With hybrid DFT (HSE06), we obtain for C6H15BaO13P3 (P-1) a calculated electronic band gap of 4.79 eV.